First-principles data

| Crystal | System | Functional | Remark | log10 of the net rate per site in s⁻¹ at 150 °C, ignoring competing reactions | log10 of the net rate per site in s⁻¹ at 250 °C, ignoring competing reactions | log10 of the net rate per site in s⁻¹ at 350 °C, ignoring competing reactions | log10 of the net rate per site in s⁻¹ at 450 °C, ignoring competing reactions |
|---|---|---|---|---|---|---|---|
| amorphous HfO2 with 6.7 OH per nm² | reaction C11H19O2* + H2O → Hthd + OH* at a full inhibitor layer of 2,2,6,6-tetramethyl-3,5-heptanedione (enol) (bound by Hthd + OH* → C11H19O2* + H2O; 1.7 per nm²), 1.19 nm² cell, gas at 10 Pa | transition-state theory on r2SCAN+rVV10 | this method missed its lab check on layers' densities and losses; crowded by its periodic images; one patch of a glass that a learned potential made | -9.1 | -6.8 | -5.5 | -4.6 |